First-principles data

hybrid DFT (HSE06) gives a substitutional tellurium impurity at the oxygen site (TeO) in monoclinic HfO2 (charge +1, spin 1/2, on the O site with 3 Hf at a mean 2.08 Å, about C1 symmetry, nucleus: O with 4 Hf at 2.17 to 2.26 Å, 2.85 Å from the atom with the most spin) (remark: this charge is never the stable one) a site-projected net spin of p character (PAW sphere) of 0.039 electrons.